First-principles data

formula & system & functional & remark & size of the quadrupole coupling C_Q of ²H (mean over the 5 sites where it's bonded to 1 In and 1 Ga) [MHz] & size of the quadrupole coupling C_Q of ²H (mean over the 3 sites where it's bonded to 1 In and 1 Zn) [MHz] \\
\hline
a-InGaZnO₄ model prepared by cooling at 270 K/ps & H on metal at an O vacancy holding one H (charge +1) & DFT-r2SCAN & such values missed their lab check, which had only other elements; a learned potential made the glass; some sites include a lasting rearrangement of the glass & 0.062 & 0.062 \\